Calculated properties

* CrFeCoRu [#25], 2/2 superlattice: r²SCAN (remark: doubtful) net spin moment 0.64 μ_B/atom
* HfFeIr<sub>2</sub>Co<sub>2</sub>AlGa [#115], 1/1 superlattice: r²SCAN net spin moment 0.75 μ_B/atom